First-principles data

CsPb(HF2)3 (R-3) was studied in r2SCAN meta-GGA, where its formation energy equals -2.16 eV per atom.
ZrCoGe (Pnma) was studied in r2SCAN meta-GGA, where its formation energy equals -0.68 eV per atom.
tetragonal CeSr<sub>2</sub>NaF<sub>8</sub> (I-4m2) was studied in r2SCAN+U, where its formation energy equals -4.10 eV per atom.
Within r2SCAN meta-GGA, Pd9Zn2Sb (P4/mmm) is found to have a formation energy of -0.34 eV per atom.
orthorhombic Ag<sub>2</sub>K<sub>2</sub>Te<sub>3</sub> (Cmcm) was studied in r2SCAN+rVV10, where its formation energy equals -0.61 eV per atom.
tetragonal Al<sub>2</sub>Rh<sub>3</sub>V (P4/mmm) was studied in r2SCAN meta-GGA, where its formation energy equals -0.90 eV per atom.
K3Ce3HfSe8 (R-3m) was studied in r2SCAN+rVV10, where its formation energy equals -1.91 eV per atom.
Within r2SCAN meta-GGA, SrZnGa3 (I4mm) is found to have a formation energy of -0.45 eV per atom.
Within r2SCAN meta-GGA, AgAuIn2 (Amm2) is found to have a formation energy of -0.14 eV per atom.
Within r2SCAN+rVV10, rhombohedral RaPH (R3m) is found to have a formation energy of -0.83 eV per atom.
triclinic C<sub>17</sub>H<sub>14</sub>ClCuN<sub>5</sub>O<sub>2</sub> (P-1) was studied in r2SCAN+rVV10, where its formation energy equals -0.12 eV per atom.
Within r2SCAN meta-GGA, rhombohedral Rh<sub>2</sub>V<sub>3</sub>Nb<sub>3</sub> (R32) is found to have a formation energy of -0.30 eV per atom.